compound & case & functional & remark & result \\
\hline
CH2C(C)C(C)CH adsorbed on Ru(10-11) & - & rev-vdW-DF2 & this method missed its lab check & E$_f$ (vs. CH$_4$(g), H$_2$(g)) 5.43 eV \\
atomic hydrogen adsorbed on molybdenum (110) with hydrogen preadsorbed at 10.7 atoms/nm² & in-plane cell area 1.12 nm² & optB88-vdW//rev-vdW-DF2 & the same calculation in rev-vdW-DF2 missed its lab check on clean surfaces & ΔE$_{form}$, H$_2$(g) reference -0.60 eV; change in adsorbate binding energy from the clean surface (positive = weakened, negative = strengthened) 0.08 eV \\